Simulation summary

With ωB97M-V/SMD//B3LYP-D4 with no outer waters, we obtain for aqueous-phase [Co(C$_{2}$H$_{8}$N$_{2}$)$_{2}$(H$_{2}$O)$_{2}$]3+ (octahedral, singlet, ligand bound by 4 amine N; ligand, in any protonation state: ethylenediamine) an IAO charge on Co of 1.32 e, a mean intrinsic atomic orbital charge per ethylenediamine ligand of 0.66 e, an IAO group charge averaged over the water ligands of 0.18 e and an intrinsic atomic orbital (IAO) charge of the most positive hydrogen of 0.449 e.